{"formula": "CH₂CN(CH₂)CH₂ adsorbed on the Si-terminated NiSi₂(111) surface", "xc": "rev-vdW-DF2", "remark": "this method missed its lab check", "formation energy (against CH4(g), NH3(g) and H2(g)) [eV]": 4.44}
{"formula": "indium phosphide (InP)", "sg": "F4̄3m", "case": "substitutional Y on the In site at the (111) intrinsic stacking fault, defect charge of 0", "xc": "r2SCAN (VASP)", "Bader charge of Y (on the site nearest the fault plane) [e]": 1.9, "shortest Y-P distance (on the site nearest the fault plane) [Å]": 2.689, "displacement of Y off its site (on the site nearest the fault plane) [Å]": 0.05, "Bader charge of Y (far from the fault) [e]": 1.8, "shortest Y-P distance (far from the fault) [Å]": 2.688, "displacement of Y off its site (far from the fault) [Å]": 0.01}
{"formula": "copper (Cu)", "sg": "Fm3̄m", "case": "self-supporting film (orientation (110), thickness 0.76 nm), 6-layer slab", "xc": "PBEsol on rescaled r2SCAN geometries", "remark": "not checked against measurements", "excess energy over the bulk crystal (0 K) [eV/atom]": 0.356, "excess energy per nominal surface area (0 K) [J/m²]": 1.90}
{"formula": "amorphous phase of Al₂O₃", "case": "reaction Al-O + H2S → Al-SH + H-O of one molecule with one Al-O bond, breaking one 1.88 Å bond picked so that both TS and product lie low in energy, where the target Al has 5 bonds to O and the outgoing O has 3 to Al, the breaking one meeting the others at 94° and 131°", "xc": "PBE0-D3(BJ) on r2SCAN+rVV10 geometries", "remark": "barely checked against measurements; a learned potential made the glass; other bonds change too; probably about 0.2 eV too low, to judge by coupled cluster on molecules; the search is unsure in glasses with a metal; the attacked bond doesn't fully break; a higher saddle may lie on the way", "transition-state energy (relative to the free gas and the empty glass) [eV]": 0.56, "activation barrier (from the molecule's lowest state beside the bond) [eV]": 0.31}
{"formula": "(2×1)-reconstructed Si(100) carrying one H on every dimer atom and 0.8 adsorbed HF/nm²", "case": "removal of one surface atom as SiHF(g), 1.18 nm^2 surface supercell", "xc": "r2SCAN+rVV10", "remark": "not checked against measurements; a rebuilt layer, which a real surface needn't reach; an upper bound", "removal energy (at the easiest site found, with any ligands taken from the surface) [eV]": 4.32}
{"formula": "amorphous phase of Si₂N₂O", "case": "reaction Si-O + HF → Si-F + H-O of one molecule with one Si-O bond, precursor complex at one typical site, r(Si–O) = 1.64 Å, first shell of attacked Si: 1 O + 3 N, of leaving O: 2 Si, θ(Si–O–Si) = 114°", "xc": "r2SCAN+rVV10", "remark": "a learned potential made the glass", "Bader charge of the attacked Si [e]": 3.15, "Bader charge of the leaving O [e]": -1.63, "Bader charge of the molecule's F [e]": -0.81, "Bader charge of the transferred H [e]": 0.75}
{"formula": "[CuO(H₂O)₄]⁺ cation in water", "case": "square pyramidal, triplet", "xc": "ωB97M-V/SMD//B3LYP-D4 with no outer waters", "intrinsic atomic orbital charge on Cu [e]": 1.41, "mean intrinsic atomic orbital charge per water ligand [e]": 0.08, "intrinsic atomic orbital charge on the oxo ligand [e]": -0.74, "intrinsic atomic orbital charge on the most positive H [e]": 0.442, "spin population on Cu": 0.72}
{"formula": "CoPdP", "sg": "P4/nmm", "case": "DFT-r2SCAN optimised crystal structure", "xc": "LAK + Boltzmann transport with a constant mean free path", "remark": "not checked against measurements", "transverse orbital magnetoresistance Δρ/ρ (averaged over three axes, with field times mean free path at 100 T nm) [%]": 2.0, "transverse orbital magnetoresistance Δρ/ρ (averaged over three axes, with field times mean free path at 1000 T nm) [%]": 73, "longitudinal orbital magnetoresistance Δρ/ρ (averaged over three axes, with field times mean free path at 100 T nm) [%]": 1.6, "longitudinal orbital magnetoresistance Δρ/ρ (averaged over three axes, with field times mean free path at 1000 T nm) [%]": 49}
{"formula": "amorphous InGaZnO4", "case": "In atom (bonded to 6 O; 3.76 Å from the defect) at interstitial H (charge -1; as a hydroxyl; nearest metals Zn at 2.4 Å, Ga at 2.4 Å, Zn at 2.7 Å, In at 3.1 Å and In at 3.3 Å)", "xc": "r2SCAN", "remark": "such values missed their lab check, which had only other elements; a learned potential made the glass; metals trap two of the electrons, and in HSE06 such forms are almost never as stable as charge +1; includes a lasting rearrangement of the glass", "quadrupole coupling C_Q of ¹¹⁵In [MHz]": -261, "field-gradient asymmetry η": 0.78}
{"formula": "amorphous In-Ga-Zn oxide (In:Ga:Zn = 1:3:6)", "case": "Ga atom (bonded to 4 O at 1.83 to 1.89 Å), defect-free, quenched sample 3", "xc": "r2SCAN", "remark": "such values missed their lab check; a learned potential made the glass", "quadrupole coupling C_Q of ⁷¹Ga [MHz]": 15.9, "field-gradient asymmetry η": 0.23}
{"formula": "cubic yttrium oxide", "sg": "Ia3̄", "case": "interstitial hydrogen (Hᵢ), charge -1, C3 symmetry, local vibrational mode: the highest of 2, 2-fold degenerate", "xc": "RPBE at r2SCAN's lattice", "harmonic wavenumber [cm-1]": 1111}
{"formula": "amorphous SiO2 with 4.1 Si-CH3 per nm²", "case": "etch step (*O)3Si(CH3) + HF(g) + HF(g) → (*O)2SiF(CH3) + *OH + HF(g) (HF breaking the Si-O back bond, with a second HF as the proton's relay), at the Si that starts bonded to O at 1.62, O at 1.64, O at 1.67 and C at 1.85 Å, whose 1.62 Å bond breaks, 1.45 nm² cell", "xc": "HSE06-D3(BJ)//r2SCAN+rVV10 with a ωB97M-V cluster correction", "remark": "not checked against measurements; may include the release of crowding strain; one patch of a glass that a learned potential made; one site of one small amorphous model", "reaction energy (from the separated reactants to the separated products) [eV]": -0.11, "reaction energy (from the separated reactants to the adsorbed products, before desorption) [eV]": -0.45}
{"formula": "amorphous phase of In-Ga-Zn-O with 1:1:4 cation stoichiometry", "case": "Zn atom (bonded to 4 O; 3.89 Å from the defect) at an O vacancy (charge +2; the missing O was bonded to 1 In, 1 Ga and 2 Zn; nearest metals Zn at 1.7 Å, Zn at 2.1 Å, Ga at 2.3 Å, In at 2.7 Å and Zn at 3.1 Å)", "xc": "r2SCAN", "remark": "such values missed their lab check; a learned potential made the glass", "quadrupole coupling C_Q of ⁶⁷Zn [MHz]": 23.7, "field-gradient asymmetry η": 0.33}
{"formula": "pristine W(110)", "case": "reaction HfCl4 → HfCl3* + Cl* at a full inhibitor layer of HCOOH (bound by HCOOH → CHO2* + ½ H2; 7.4 per nm²), less one molecule per cell,, simulation cell cross-section 1.48 nm²", "xc": "rev-vdW-DF2//r2SCAN+rVV10", "remark": "not checked against measurements", "transition-state energy (relative to the separated reactants) [eV]": -0.52, "activation barrier (from the adsorbed state) [eV]": 1.04, "shift of the transition-state energy by the inhibitor (inhibited less uninhibited surface, each at its best site) [eV]": 2.10, "reaction energy (from the separated reactants to the adsorbed products) [eV]": -0.58}
{"formula": "Al/Rh-terminated RhAl(110) with adsorbed Rh(C₂H₄)", "xc": "RPBE//rev-vdW-DF2", "remark": "the same calculation in rev-vdW-DF2 missed its lab check", "formation energy (against Rh(s), CH4(g) and H2(g)) [eV]": 2.33}
{"formula": "pristine C54 TiSi₂(001)", "case": "Si atom (bonded to 4 F, and to Si of the surface) of intact adsorbed SiF4, surface coverage 0.64 nm⁻²", "xc": "RPBE ΔSCF on r2SCAN+rVV10 geometries", "remark": "not checked against measurements; the thin slab distorts; the surface is metastable, as it has a lower form; a bond of the surface opens", "core-level Si 2p3/2 binding-energy shift (relative to Si bonded to 4 F in gaseous SiF4, after adding the adsorbate-free surface's work function) [eV]": -5.19}
{"formula": "tetragonal SnO₂ (P42/mnm) with 4.17% of the Sn atoms replaced by As (1.1×10²¹ cm⁻³)", "case": "periodic charge-neutral doping, pristine r2SCAN lattice constants, SOC not included", "xc": "TASK on r2SCAN geometries", "remark": "the same calculation in HSE06 missed its lab check", "calculated change in the band gap on doping (between the host-like band edges) [eV]": -0.403}
{"formula": "gallium nitride (GaN)", "case": "interstitial germanium (Geᵢ), at the lowest point of the migration energy curve", "xc": "HSE06", "remark": "a rival form or path lies close; not checked against measurements", "relaxation volume (charge +2, Fermi level at the valence band top) [Å³]": 20.6, "relaxation volume (charge +2, Fermi level at the conduction band bottom) [Å³]": 32.8}
{"formula": "water impurity in amorphous Ga₂O₃ (one extra H2O, in molecular form or as two OH groups)", "case": "at a site beside a void where it rests at charge 0 as two hydroxyls, with O bonded to Ga at 1.88 Å, Ga at 1.95 Å, and O bonded to Ga at 1.99 Å, Ga at 2.03 Å, Fermi level at the conduction band minimum, against water vapour", "xc": "HSE06 (relaxed in HSE06)", "remark": "a learned potential made the glass; not checked against measurements, and a related check on crystals missed; without dispersion; one site in one model; includes a lasting rearrangement of the glass", "formation energy (charge 0) [eV]": -0.64}
{"formula": "AlN(0001), with NH2 on three in four of the top Al atoms and NH3 on the rest, carrying the product of Ru(tmm)(CO)3 → Ru(tmm)(CO)2* + CO", "case": "reaction Ru(tmm)(CO)2* + H2 → Ru(tmm)(CO)(H2)* + CO, simulation cell cross-section 1.00 nm²", "xc": "r2SCAN+rVV10", "remark": "not checked against measurements; the polar slab has an unscreened field; the precursor's own reaction is doubtful; the reference surface relaxed to a lower form", "transition-state energy (relative to the separated reactants) [eV]": 2.05, "reaction energy (from the separated reactants to the adsorbed products) [eV]": 1.34, "reaction energy (from the separated reactants to the separated products) [eV]": 1.52, "desorption energy of the gaseous product [eV]": 0.19}
{"formula": "CH₃NC(CH₃)NCH(ads) → CH₂NC(CH₃)NCH(ads) + H(ads) on CoAl(110) with mixed Al/Co termination", "xc": "harmonic transition-state theory on r2SCAN+rVV10//rev-vdW-DF2", "remark": "the same calculation in rev-vdW-DF2 missed its lab check on barriers; the slab's lower magnetic state isn't used", "log10 of the forward rate constant in s⁻¹ (200 °C)": 7.1, "log10 of the forward rate constant in s⁻¹ (300 °C)": 8.0, "log10 of the forward rate constant in s⁻¹ (400 °C)": 8.6, "log10 of the backward rate constant in s⁻¹ (300 °C, per site at unit coverages)": 4.3}
{"formula": "Si-terminated (112) slab of tetragonal WSi₂ with W substituted at one Si site 0.5 Å below the surface", "xc": "BEEF-vdW on rescaled rev-vdW-DF2 geometries", "remark": "the same calculation in rev-vdW-DF2 missed its lab check on pure metals", "substitution energy (W taken from solid W, Si returned to solid Si) [eV]": 2.03, "segregation energy (from the like site 4.4 Å deep, negative if this site is favored) [eV]": -0.30}
{"formula": "amorphous phase of In-Ga-Zn-O with 1:1:2 cation stoichiometry", "case": "O atom (bonded to 1 In, 1 Ga and 2 Zn at 1.87 to 2.17 Å), melt-quench model no. 4, without defects", "xc": "LAK on r2SCAN geometries", "remark": "such values missed their lab check; a learned potential made the glass", "quadrupole coupling C_Q of ¹⁷O [MHz]": 2.23}
{"formula": "the (22-41) twin boundary in WC-type MoP", "xc": "RPBE", "remark": "not checked against measurements", "work of separation [J/m²]": 2.64}